Calculated properties

We ran r²SCAN on MgRuGa (I4mm) and found that its plasma frequency is 4.22 eV, its √⟨v_F²⟩ is 5.09 ×10⁵ m/s, its electrical resistivity times electron MFP is 14.7 ×10⁻¹⁶ Ω m², its smallest intraband plasma frequency is 3.92 eV, its max. plasma freq. is 4.75 eV and its resistivity scaling figure of merit ρλ for the best axis is 12.5 ×10⁻¹⁶ Ω m². When Ta₃Se₄S₂ (P3m1) is calculated with r2SCAN+rVV10, the plasma frequency is 1.97 eV, the √⟨v_F²⟩ is 2.68 ×10⁵ m/s, the electrical resistivity times electron MFP is 37.3 ×10⁻¹⁶ Ω m², the smallest intraband plasma frequency is 1.09 eV, the max. plasma freq. is 2.29 eV and the resistivity scaling figure of merit ρλ for the best axis is 28.1 ×10⁻¹⁶ Ω m². When Zr6RuIr (I4/mmm) is calculated with r²SCAN, the plasma frequency is 3.84 eV, the √⟨v_F²⟩ is 3.92 ×10⁵ m/s, the electrical resistivity times electron MFP is 14.2 ×10⁻¹⁶ Ω m², the smallest intraband plasma frequency is 2.85 eV, the max. plasma freq. is 4.25 eV and the resistivity scaling figure of merit ρλ for the best axis is 11.5 ×10⁻¹⁶ Ω m². When Ti₄ZnAl₁₁ (P4mm) is calculated with r²SCAN, the plasma frequency is 3.56 eV, the √⟨v_F²⟩ is 5.07 ×10⁵ m/s, the electrical resistivity times electron MFP is 20.7 ×10⁻¹⁶ Ω m², the smallest intraband plasma frequency is 2.41 eV, the max. plasma freq. is 4.02 eV and the resistivity scaling figure of merit ρλ for the best axis is 16.1 ×10⁻¹⁶ Ω m².